First-principles data

compound & symmetry & system & functional & result \\
\hline
InPdPt & C2/m & +5.4% shear strain between [010] and [001] & optB88-vdW & density of electronic states g(E) within roughly 0.2 eV on either side of the Fermi level 0.333 states/eV per atom \\
Sn$_2$Ir & Fm$\bar{3}$m & - & HSE06 & density of electronic states g(E) within roughly 0.2 eV on either side of the Fermi level 0.353 states/eV per atom; avg. Fermi velocity v$_F$ 8.764 10⁵ m/s \\
In$_3$Pd$_2$ & P$\bar{3}$m1 & -1% uniaxial strain along [11-20] & r2SCAN & density of electronic states g(E) within roughly 0.2 eV on either side of the Fermi level 0.277 states/eV per atom; energy relative to the unstrained structure 0.558 meV per atom; uniaxial stress σ (positive in tension) -0.972 GPa \\
AlRu$_5$ & P$\bar{6}$m2 & - & PBEsol & density of electronic states g(E) within roughly 0.2 eV on either side of the Fermi level 0.727 states/eV per atom; direction-averaged ω$_p$ 5.943 eV; ω$_p$ (basal plane) 6.871 eV; intraband plasma energy for polarisation parallel to the c axis 3.398 eV; product of resistivity and electron mean free path, averaged over directions 7.540 10⁻¹⁶ Ω m²; resistivity–mean free path product in the basal plane 5.652 10⁻¹⁶ Ω m² \\
HfTiZr$_2$N$_4$ & P3m1 & - & r2SCAN+SOC & density of electronic states g(E) within roughly 0.2 eV on either side of the Fermi level 0.284 states/eV per atom \\
ZrTiGe & Pmm2 & - & rSCAN & density of electronic states g(E) within roughly 0.2 eV on either side of the Fermi level 0.785 states/eV per atom \\
WTa$_4$ & R$\bar{3}$m & - & r2SCAN+SOC & density of electronic states g(E) within roughly 0.2 eV on either side of the Fermi level 1.047 states/eV per atom \\
Al$_3$Ru$_2$Mg & P4/mmm & - & OFR2 & density of electronic states g(E) within roughly 0.2 eV on either side of the Fermi level 0.231 states/eV per atom \\
AgAl7 & P2/m & - & SCAN & density of electronic states g(E) within roughly 0.2 eV on either side of the Fermi level 0.362 states/eV per atom \\
AgPdBa$_2$C & P4/mmm & - & LDA & density of electronic states g(E) within roughly 0.2 eV on either side of the Fermi level 0.518 states/eV per atom \\
ZnV$_4$C$_2$Sb & P$\bar{6}$m2 & - & r2SCAN & density of electronic states g(E) within roughly 0.2 eV on either side of the Fermi level 0.783 states/eV per atom \\
Mo$_5$Ta$_3$ & Im$\bar{3}$m & on the lattice of V3Mo5 & r2SCAN & density of electronic states g(E) within roughly 0.2 eV on either side of the Fermi level 0.434 states/eV per atom \\
GaOs & Pm$\bar{3}$m & - & r2SCAN+SOC & density of electronic states g(E) within roughly 0.2 eV on either side of the Fermi level 0.680 states/eV per atom \\
In$_2$GaAlZn$_4$Ba$_2$ & Amm2 & - & r2SCAN+rVV10 & density of electronic states g(E) within roughly 0.2 eV on either side of the Fermi level 0.376 states/eV per atom \\
CuCaO$_2$ & P4/mmm & +1.6% biaxial strain in the (110) plane & PBEsol & density of electronic states g(E) within roughly 0.2 eV on either side of the Fermi level 0.176 states/eV per atom; avg. Fermi velocity v$_F$ 6.699 10⁵ m/s; direction-averaged ω$_p$ 4.301 eV; product of resistivity and electron mean free path, averaged over directions 18.63 10⁻¹⁶ Ω m²; energy relative to the unstrained structure 4.861 meV per atom; average in-plane stress (σ$_{xx}$ + σ$_{yy}$)/2 (tensile > 0) 4.154 GPa \\
CrB-type zirconium monosilicide & - & - & LAK & density of electronic states g(E) within roughly 0.2 eV on either side of the Fermi level 0.268 states/eV per atom \\